Calculated properties

Task: estimate the r2SCAN+U result for the Sr2CoNbO6(100) surface (space group Fm-3m) (non-spin-polarized).
Answer: specific surface energy 1.39 J m⁻²

Task: estimate the r2SCAN result for Fe3Pt5Al (space group C2).
Answer: elastic shear modulus 67 GPa and Young's modulus 181 GPa

Q: What does r2SCAN give for Ni2Pd4GaSi5 (space group Pmc21)?
A: The formation energy is -0.50 eV per atom.

Q: What does HSE06 give for Tl2WO4 (space group C222_1)?
A: The calculated E_g is 4.05 eV.

Task: estimate the HSE06 result for RbZn3RhSe5 (space group R3m).
Answer: average volume per atom 23.5 Å³ per atom

Task: estimate the HSE06 result for ordered Na0.5Li0.5CdAlF6 (space group I4_1/acd).
Answer: calculated smallest valence-to-conduction band separation at the same k-point 7.09 eV

Q: What does r2SCAN give for Hf3Os4Sn (space group P4/mmm)?
A: The formation energy is -0.56 eV per atom.

Q: What does r2SCAN give for the Cs2W2O7(100) surface (space group P-1)?
A: The specific surface energy is 0.17 J m⁻².

Task: estimate the r2SCAN+rVV10 result for ZnIn2GeN4 (space group P-42m).
Answer: formation energy -0.21 eV per atom

Q: What does r2SCAN+rVV10 give for Zn4Ta2O9 (space group P-3c1)?
A: The average volume per atom is 10.8 Å³ per atom.

Task: estimate the r2SCAN+rVV10 result for CuInAs2O4BrF (space group P-1).
Answer: formation energy -1.40 eV per atom

Task: estimate the r2SCAN result for Cr2O3 (space group R-3c).
Answer: mass per unit volume 5.24 g/cc, energy above the convex hull of competing phases -154 meV per atom and cohesive energy per atom 5.53 eV per atom
In the lab, it shows a density of 5.2 g/cm³ (hexagonal) and a cohesive energy of 2680.4 kJ/mol (298.15 K, atomisation enthalpy at 298 K).

Task: estimate the vdW-DF3-opt2 result for ordered Ba2Zr0.75Ti0.25Se0.5S3.5 (space group P4mm).
Answer: net magnetization 0.00 μ_B/atom

Task: estimate the HSE06 result for ZnIn2Ge3O10 (space group Amm2).
Answer: calculated E_g 2.34 eV

Q: What does r2SCAN+rVV10 give for MgRu3Os3Al2Si7 (space group P-1)?
A: The mass per unit volume is 8.50 g/cc, the energy above the convex hull of competing phases is 2 meV per atom and the cohesive energy per atom is 6.13 eV per atom.

Q: What does r2SCAN, against HSE06's band edges give for H_i in monoclinic Ga2O3?
A: The formation energy of interstitial H⁺ with the Fermi level at the valence band maximum (H2 gas reference) is -2.18 eV.

Q: What does r2SCAN+rVV10 give for a neutral Se vacancy in Ca3LaAsTe2Se (space group R3m)?
A: The change in total supercell magnetisation on introducing a vacancy is 0.00 μ_B.

Q: What does r2SCAN give for the Sr16Bi7PdPtSc7O48(-111) surface (space group P1) (remark: may be polar)?
A: The specific surface energy is 1.30 J m⁻².

Task: estimate the HSE06 result for Al2Te3 (space group Cmc2_1).
Answer: average volume per atom 32.8 Å³ per atom

Task: estimate the r2SCAN result for Y4O (space group P-3m1).
Answer: surface energy of the most stable facet and termination 0.57 J m⁻² and work function Φ for the most stable facet and termination 2.57 eV

Task: estimate the r2SCAN+rVV10 result for the (10-10) surface of MgZnBeTe3 (space group P31).
Answer: specific surface energy 0.43 J m⁻²

Q: What does r2SCAN give for NiGa2 (space group Immm)?
A: The mass per unit volume is 7.58 g/cc, the energy above the convex hull of competing phases is 40 meV per atom, the cohesive energy per atom is 3.77 eV per atom and the DOS at the Fermi level is 0.31 per eV per atom.

Q: What does r2SCAN give for the Nb4CoGa(201) surface (space group P4/mcc) (non-spin-polarized)?
A: The specific surface energy is 2.58 J m⁻².

Task: estimate the HSE06 result for Cd(SH)Cl (space group P6_3mc).
Answer: calculated E_g 3.68 eV

Task: estimate the HSE06 result for NaSrWReO8 (space group I-4).
Answer: average volume per atom 14.7 Å³ per atom

Q: What does r2SCAN give for Sc6Ti6ON10 (space group C2/m)?
A: The mass per unit volume is 4.77 g/cc, the cohesive energy per atom is 6.60 eV per atom and the DOS at the Fermi level is 0.245 per eV per atom.

Task: estimate the r2SCAN with spin-orbit coupling result for Zr2N2Po (space group P21/m) (temperature: 300, doping: 20).
Answer: conductivity effective mass at an electron concentration of 10²⁰ cm⁻³ and 300 K 0.59 m_0, power factor S²σ at optimal electron doping at 300 K for a relaxation time of 10 fs 14.9 μW/(cm K²), n-type PF_max (best axis, 300 K, τ = 10 fs) 24.7 μW/(cm K²), transport effective mass of holes for p = 10²⁰ cm⁻³ at 300 K 0.33 m_0, (S²σ)_max for hole doping (CRTA, τ = 10 fs, T = 300 K) 4.2 μW/(cm K²) and maximum p-type power factor along the best axis at 300 K (τ = 10 fs) 7.0 μW/(cm K²)

Task: estimate the a search for surface states (r2SCAN) result for YAuO2 (space group R-3m).
Answer: calculated total extent of surface states into the band gap 0.02 eV, calculated energy by which filled surface states extend into the bandgap 0.02 eV and calculated energy depth to which empty surface states extend into the bandgap 0.00 eV

Q: What does r2SCAN give for PtSbSe (space group P2_13)?
A: The mass per unit volume is 10.07 g/cc, the energy above the convex hull of competing phases is 19 meV per atom, the cohesive energy per atom is 4.05 eV per atom and the DOS at the Fermi level is 0.44 per eV per atom.

Q: What does DD-r2SCANH with spin-orbit coupling give for LiCa3YMg3SeS7 (space group Pm)?
A: The DD-r²SCANH E_g(min. direct) − E_g(fundamental) is 0.00 eV.

Q: What does HSE06 give for PbSnSe2 (space group Cm)?
A: The calculated E_g is 0.93 eV.

Q: What does r2SCAN give for Mn6TiO8 (space group Fm-3m)?
A: The elastic shear modulus is 58 GPa and the Young's modulus is 152 GPa.